PBEsol on HSE06 geometries gives the Y–Al complex (Y_Zr–Al_Zr) in monoclinic ZrO2 (space group P2_1/c, monoclinic) (charge -1, spin 1/2, about C1 symmetry, nucleus: Zr with 7 O at 2.08 to 2.22 Å, 3.2 Å from the atom with the most spin) (remark: this charge is never the stable one; the isotropic part lacks core polarization) an axial ⁹¹Zr hyperfine coupling b (A∥ = a + 2b) of 0.21 MHz. DFT-HSE06 predicts that B on Si's site next to La on Hf's site in HfSiO4 (space group I41/amd) (in its lowest form at each charge) (remark: not checked against measurements) has a lowest principal value of the elastic dipole (positive if it expands the crystal) (charge 0) of 15.3 eV, a middle principal value of the elastic dipole (positive if it expands the crystal) (charge 0) of 16.2 eV and a highest principal value of the elastic dipole (positive if it expands the crystal) (charge 0) of 24.5 eV.